DFT results

When Ni at the Σ9 (114)[1-10] symmetric tilt grain boundary in bcc Mo (substituting for Mo, 4.75 solute atoms per nm²) is calculated with PBEsol + Landauer transport (remark: the same calculation in r2SCAN missed its lab check on pure metals' clean boundaries), the specific resistance added to the clean boundary's is 0.163 fΩ m², the specific resistance is 1.00 fΩ m², the mean electron reflection probability is 56.0 % and the Landauer conductance per area is 0.5574 ×10¹⁵ S/m².
When Ta at the Σ11 (113)[1-10] symmetric tilt grain boundary in fcc Cu (substituting for Cu, 1.18 solute atoms per nm²) is calculated with PBEsol + Landauer transport (remark: the same calculation in r2SCAN missed its lab check on pure metals' clean boundaries; may not be converged), the specific resistance added to the clean boundary's is 0.291 fΩ m², the specific resistance is 0.357 fΩ m², the mean electron reflection probability is 28.9 % and the Landauer conductance per area is 0.8090 ×10¹⁵ S/m².